DFT results

clean W(110), reaction [C5H14NSi]* + Al(iBu)3 → iBu* + [C5H14NSi]Al(iBu)2* (Al(iBu)3 = triisobutylaluminium) at a full inhibitor layer of (dimethylamino)trimethylsilane (bound by SiMe3(NMe2) → SiC5H14N* + ½ H2; 2.0 per nm²), 1.48 nm² cell, gas at 10 Pa by transition-state theory on optB88-vdW//r2SCAN+rVV10 (remark: not checked against measurements; the product can fall back, so it assumes a further step that takes 1 s; with estimated vibrations) -> log10 of the site-normalised net rate (s⁻¹) at 150 °C, parallel reactions not considered -24.3, log10 of the site-normalised net rate (s⁻¹) at 250 °C, parallel reactions not considered -20.8, log10 of the site-normalised net rate (s⁻¹) at 350 °C, parallel reactions not considered -19.9
a-HfO2 (6.7 OH/nm²), reaction [C6H6N]* + Hf(OiPr)4 → OiPr* + [C6H6N]Hf(OiPr)3 (Hf(OiPr)4 = tetraisopropoxohafnium) at a full inhibitor layer of aniline (bound by aniline + OH* → C6H6N* + H2O; 4.2 per nm²), less one molecule per cell,, 1.19 nm² cell, gas at 10 Pa by transition-state theory on rev-vdW-DF2//r2SCAN+rVV10 (remark: not checked against measurements; crowded by its periodic images; from a constrained structure, not a true saddle; in the adsorbed product the ligand only bridges to the surface; one patch of a glass that a learned potential made; the separated products may be too high; with estimated vibrations) -> log10 of the site-normalised net rate (s⁻¹) at 150 °C, parallel reactions not considered -5.5, log10 of the site-normalised net rate (s⁻¹) at 250 °C, parallel reactions not considered -5.8, log10 of the site-normalised net rate (s⁻¹) at 350 °C, parallel reactions not considered -6.0
amorphous SiO2 (4.1 OH per nm²) after chemisorption of CoCp2 as O-Co(C5H5)* at O-H* sites with release of CpH, reaction Co(C5H5)* + H2 → CoH* + CpH, 1.45 nm² cell, gas at 10 Pa by transition-state theory on r2SCAN+rVV10 (remark: not checked against measurements; a spin crossing wasn't calculated; one patch of a glass that a learned potential made; the precursor's own reaction is doubtful; the product can fall back, so it assumes a further step that takes 1 s; the slab has a lower form) -> log10 of the site-normalised net rate (s⁻¹) at 150 °C, parallel reactions not considered -14.0, log10 of the site-normalised net rate (s⁻¹) at 250 °C, parallel reactions not considered -12.7, log10 of the site-normalised net rate (s⁻¹) at 350 °C, parallel reactions not considered -9.6, log10 of the site-normalised net rate (s⁻¹) at 450 °C, parallel reactions not considered -7.3
bare Ru(0001), reaction Ru(EtCp)2 → C14H17Ru* + H* (by C-H scission; Ru(EtCp)2 = bis(ethylcyclopentadienyl)ruthenium) at a full inhibitor layer of phenylphosphonic acid (bound by PhPO3H2 → PC6H6O3* + ½ H2; 1.9 per nm²), less one molecule per cell,, 1.57 nm² cell, gas at 10 Pa by transition-state theory on rev-vdW-DF2//r2SCAN+rVV10 (remark: not checked against measurements; with estimated vibrations) -> log10 of the site-normalised net rate (s⁻¹) at 150 °C, parallel reactions not considered 4.2, log10 of the site-normalised net rate (s⁻¹) at 250 °C, parallel reactions not considered 4.1, log10 of the site-normalised net rate (s⁻¹) at 350 °C, parallel reactions not considered 4.1
bare TiN(100), reaction Mo(cht)(CO)3 → C10H7MoO3* + H* (by C-H scission, on the surface's metal atoms; Mo(cht)(CO)3 = tricarbonyl(cycloheptatriene)molybdenum) at a full inhibitor layer of trimethoxy(propyl)silane (bound by Si(nPr)(OMe)3 → SiC5H13O2* + CH3O*; 1.7 per nm²), less one molecule per cell,, 1.78 nm² cell, gas at 10 Pa by transition-state theory on optB88-vdW//r2SCAN+rVV10 (remark: not checked against measurements; assumes that the H is carried off; from a constrained structure, not a true saddle; its electronic state is in doubt; with estimated vibrations) -> log10 of the site-normalised net rate (s⁻¹) at 150 °C, parallel reactions not considered -7.5, log10 of the site-normalised net rate (s⁻¹) at 250 °C, parallel reactions not considered -3.6, log10 of the site-normalised net rate (s⁻¹) at 350 °C, parallel reactions not considered -2.2